[CCSD(T)//ωB97X-D3(BJ)] gas-phase dissociative ionization e⁻ + AsMe2(NHMe) → AsMe(NHMe) + CH3⁺ + 2 e⁻ (remark: not checked against measurements): thermochemical onset at 0 K = 12.43 eV
[B2GP-PLYP-D3(BJ)//ωB97X-D3(BJ)] the gas-phase ion-pair formation e⁻ + GeH2Me → GeH2⁺ (as loosely held pieces) + CH3⁻ + e⁻ (remark: not checked against measurements): thermochemical onset at 0 K = 10.95 eV
[r2SCAN-D4//ωB97X-D3(BJ)] gas-phase dissociative ionization e⁻ + Ru(allyl)Cl(CO)2 → RuCl(CO)2 + allyl⁺ + 2 e⁻ (remark: not checked against measurements): thermochemical onset at 0 K = 10.42 eV
[ωB97M-V//ωB97X-D3(BJ)] gas-phase dissociative electron attachment e⁻ + TeH(SiMe3) → Te(SiMe3)⁻ + H (remark: not checked against measurements): thermochemical onset at 0 K = 0.58 eV
[PBE0-D3(BJ)//ωB97X-D3(BJ)] MoFCl2⁺ formation from gas-phase MoF2Cl2 (e⁻ + MoF2Cl2 → MoFCl2⁺ + F + 2e⁻) (remark: not checked against measurements): thermochemical onset at 0 K = 13.61 eV
[B2GP-PLYP-D3(BJ)//ωB97X-D3(BJ)] gas-phase dissociative electron attachment e⁻ + Ga(EtCp) → Ga⁻ + EtCp (remark: not checked against measurements; an atom's spin-orbit lowering may be too small): thermochemical onset at 0 K = 3.49 eV
[PBE0-D3(BJ)//ωB97X-D3(BJ)] electron-attachment-induced cleavage of vapor-phase InH2Cl into neutral InHCl and the atomic hydrogen anion (remark: not checked against measurements): thermochemical onset at 0 K = 2.21 eV
[PBE0-D3(BJ)//ωB97X-D3(BJ)] SiHFI⁻ formation by electron attachment to gas-phase SiHFI2 with loss of a neutral iodine atom (remark: not checked against measurements): thermochemical onset at 0 K = 0.87 eV
[CCSD(T)//ωB97X-D3(BJ)] SnBr3⁺ formation from gas-phase SnClBr3 (e⁻ + SnClBr3 → SnBr3⁺ + Cl + 2e⁻) (remark: not checked against measurements): thermochemical onset at 0 K = 11.72 eV
[r2SCAN-D4//ωB97X-D3(BJ)] gas-phase electron-impact dissociative ionization e + H2O2 → OH⁺ + OH + 2e, parent molecule: hydrogen peroxide: thermochemical onset at 0 K = 14.92 eV
[CCSD(T)//ωB97X-D3(BJ)] electron-induced loss of a singly charged chlorine cation from gas-phase VOCl leaving neutral VO and 2 free electrons (remark: not checked against measurements; some of this molecule's thresholds have a large triples correction): thermochemical onset at 0 K = 17.35 eV
[ωB97M-V//ωB97X-D3(BJ)] the gas-phase dissociative ionization e⁻ + SiH(SiH3)2 → Si(SiH3)2 + H⁺ + 2 e⁻ (remark: not checked against measurements): thermochemical onset at 0 K = 16.41 eV